DFT results

We ran r²SCAN on the (C_Si–V_N) defect complex in beta-Si3N4 in #176 (-1 charge state, on the nitrogen site with 3 silicon neighbors between 1.73 and 1.74 Å) (remark: the vacancy's electrons may be shared out unevenly) and found that its Bader effective charge of an individual N atom at a distance of 3.8 Å from the defect center is -2.31 e, its Bader effective charge of an individual N atom at a distance of 4.2 Å from the defect center is -2.32 e, its Bader effective charge of an individual Si atom at a distance of 4.4 Å from the defect center is 3.08 e and its Bader effective charge of an individual Si atom at a distance of 5.1 Å from the defect center is 3.08 e.